* gaseous ScCl3(NMe3)⁻, doublet, anion of: trichloro(trimethylamine)scandium: ωB97X-D3(BJ) Hirshfeld charge on the Sc atom 0.16 e, least positive Hirshfeld charge on one Cl atom -0.43 e, most positive Hirshfeld charge on one Cl atom -0.40 e, Hirshfeld charge on the trimethylamine ligand 0.07 e, Hirshfeld spin population on the Sc atom 0.86, lowest Hirshfeld spin population on one Cl atom 0.02
* gaseous Sc(OEt)3⁻, doublet, anion of: triethoxoscandium: ωB97X-D3(BJ) Hirshfeld charge on the Sc atom 0.14 e, Hirshfeld charge on each ethoxo ligand -0.38 e, Hirshfeld spin population on the Sc atom 0.94, Hirshfeld spin population on each ethoxo ligand 0.02